| Compound | System | Theory | Remark | Result |
|---|---|---|---|---|
| an O vacancy near the interface of Al2O3 on In-terminated InP(001) | 0.1 Å into the amorphous Al2O3 from interface 1, the upper cation-terminated (001) face of InP against Al2O3, at a site bonded to 1 Al + 2 In | r2SCAN | one site in one model; a metastable level in HSE06; includes a wider rearrangement of the stack; not converged with the cell's size; a lower structure may be missing; the same calculation in HSE06 missed its lab check | defect transition level (+2/+1) above EV of InP 0.21 eV |
| near-interface V_P at the HfO2/InP(001) interface, In-terminated | interface 1 (HfO2 on the upper cation-terminated (001) face of InP), 8.0 Å into InP, bonded to 4 In | HISS | one site in one model; a metastable level in HSE06; not converged with the cell's size; the same calculation in HSE06 missed its lab check | defect transition level (+3/+2) above EV of InP 0.62 eV; defect transition level (+2/+1) above EV of InP 0.27 eV; defect transition level (+1/0) above EV of InP 1.44 eV |
| Ga vacancy point defect near the junction of InP(001) and In0.5Ga0.5As lattice-coherent with it in the plane | 8.1 Å into the In0.5Ga0.5As from interface 1, site bonded to 4 As | HSE06 | one site in one model; one charge is only metastable; the defect moves or rebonds away from this site; not converged with the cell's size; this method missed its lab check | defect transition level (+2/+1) above EV of InP -0.09 eV; (+2/+1) charge transition level below the CBM of InP 1.41 eV; defect transition level (+1/0) above EV of In0.5Ga0.5As 0.94 eV; (+1/0) charge transition level below the CBM of In0.5Ga0.5As -0.42 eV; defect transition level (+1/0) above EV of InP 1.40 eV; (+1/0) charge transition level below the CBM of InP -0.08 eV |